{"formula": "intermediate species in the formation of Mo(HCOO)(OH)Br₂ from MoO₂Br₂ and HCHO by gas-phase addition", "case": "singlet, whose only reacting bonds are the old H-C and the new C-O", "xc": "PBE0-D3(BJ)//ωB97X-D3(BJ)", "remark": "not checked against measurements", "H(298 K) − ΣH(free reactants, 298 K) [kJ/mol]": -7.7}
{"formula": "aqueous cleavage of the Si-O bond of Si(OSiH3)2(CH3)-OSiH3 (a cluster model of a low-k organosilicate) by HO2⁻ (keeping its O-O bond)", "case": "explicit solvation by 3 further H2O, 1 mol dm⁻³ etchant, by an associative mechanism", "xc": "r2SCAN-D4/SMD//B3LYP-D4", "remark": "this method missed its lab check; the change with temperature is unreliable", "lg(k/s⁻¹) per bond from Eyring theory at 80 °C and c(etchant) = 1 mol/L": 3.2}